Computed values

When C5 Si4 Ta1 in P3m1 (-1.5% biaxial strain in the (0001) plane) is calculated with PET-OMat-S (machine-learned potential), the average volume per atom is 11.0 Å³/atom.